CaLaIn (P3m1)
functional: r²SCAN
position of the reflectivity dip: 400 nm
minimum reflectance of the dip: 43 %

SrRh6GeAs3 (P-6m2)
functional: r²SCAN
position of the reflectivity dip: 550 nm
minimum reflectance of the dip: 51 %

In2SnSe4 (C2/m)
functional: r2SCAN+rVV10
position of the reflectivity dip: 700 nm
minimum reflectance of the dip: 33 %

Ti3Ir2Ga3 (P-62m)
functional: r²SCAN
position of the reflectivity dip: 420 nm
minimum reflectance of the dip: 50 %

La2ScZn3 (P6_3/mmc)
functional: r²SCAN
position of the reflectivity dip: 700 nm
minimum reflectance of the dip: 65 %

BaAu4Zn2 (I4/mmm)
functional: r²SCAN
position of the reflectivity dip: 660 nm
minimum reflectance of the dip: 58 %

V6CoPd (Pm-3)
functional: r²SCAN
position of the reflectivity dip: 390 nm
minimum reflectance of the dip: 55 %

Sc6Ru5Pt (Immm)
functional: r²SCAN
position of the reflectivity dip: 460 nm
minimum reflectance of the dip: 38 %

Ti4AsPN2 (P-6m2)
functional: r²SCAN
position of the reflectivity dip: 470 nm
minimum reflectance of the dip: 53 %

BaAg2SnGe (P4/nmm)
functional: r²SCAN
position of the reflectivity dip: 480 nm
minimum reflectance of the dip: 36 %

Y3Zn4Si4 (Immm)
functional: r²SCAN
position of the reflectivity dip: 480 nm
minimum reflectance of the dip: 47 %

La4GeSb2Se (P2/m)
functional: r2SCAN+rVV10
position of the reflectivity dip: 570 nm
minimum reflectance of the dip: 32 %